La3Ni2Ge2 (Immm) | DFT-HSE06 | cell volume per atom: 23.7 Å^3/atom
hexagonal CNb2Pb (P63/mmc) | revTPSS | cell volume per atom: 16.4 Å^3/atom
tetragonal SiV2 (I4/mcm) | DFT-PBEsol | DOS within ~0.2 eV of E_F: 1.102 states/eV per atom
triclinic C26H10N4O4 (P-1) | HSE06+D3(BJ) (remark: doubtful) | orientationally averaged effective hole mass (harmonic average): 0.842 m0